monoclinic ScIn2Te2S2 [Cm] by HSE06 → average DOS within approximately ±0.2 eV of the Fermi level 0.275 states/eV per atom
D019 titanium trialuminide by r²SCAN → ΔHf -0.36 eV per atom; vs lab value: TiAl3 (I4/mmm): formation enthalpy = -34 kcal/mol